{"compound": "H-covered Si(110) surface, apart from the reacting sites", "system": "reaction SiH3CH3(g) → SiH2CH3* + H* (dissociative adsorption) at two top atoms that surface each other across a trough (bare Si and bare Si), 1.25 nm² cell", "method": "r²SCAN+rVV10", "remark": "not checked against measurements", "pre-reaction adsorption energy, negative when bound [eV]": -0.25, "reaction energy ΔE, separated reactants → product [eV]": -2.40}